Computed values

| Crystal | Symmetry | Case | Method | Density of states N(E) averaged over approximately EF ± 0.2 eV [states/eV per atom] | Spin polarization ratio near the Fermi energy [%] | Maximum local spin moment [μB] |
|---|---|---|---|---|---|---|
| hexagonal MnCoGe (10-10) | P-62m | 10.5-Å-thick slab | DFT-HSE06 | 0.217 | 49.66 | 4.018 |